Simulation summary

lithium hexafluorostannate [P-31m] by PET-MAD-S 1.6 (machine-learned potential) => V/N 11 A^3/atom
spinel nickel germanate, biaxially strained by -2% in the (001) plane by PBEsol0 => V/N 9 A^3/atom
ordered GaP0.2As0.4Sb0.4 [Imm2] by PET-OMat-S (machine-learned potential) => V/N 26 A^3/atom
CaCuZn2 [R3m] by r2SCAN+SOC => V/N 20 A^3/atom
ordered Ge0.5Si0.5C [P-6m2], P = 3 GPa by DFT-LDA => V/N 13 A^3/atom
Ba2Bi2O2S3 [C2/m] by CHGNet 0.3.0 (machine-learned potential) => V/N 25 A^3/atom
TaTi3C2N2 [I4/mmm] by mBEEF => V/N 10 A^3/atom
TaTi2Al4 [I4/mmm] by optB88-vdW => V/N 16 A^3/atom
TaNb2Au6 [R-3m], P = 8 GPa by optB88-vdW => V/N 17 A^3/atom
Co3PdC [Pm-3m] by N12 => V/N 10 A^3/atom
BaMg6Al2 [P4/mmm] by SCAN => V/N 25 A^3/atom
ordered Sc0.25In0.5Al0.25N [Amm2] by GGA-PBEsol => V/N 14 A^3/atom
ordered Nb2Te0.75S0.25 [I4mm] by r2SCAN+D3(BJ) => V/N 21 A^3/atom
MgGa2Se2Te2 [C2], biaxially strained by -1% in the (100) plane by r²SCAN => V/N 29 A^3/atom
In2Al2AsBi3 [P3m1] by PBEsol+SOC => V/N 32 A^3/atom
MoPt3 [P63/mmc] by EAM (force field) => V/N 16 A^3/atom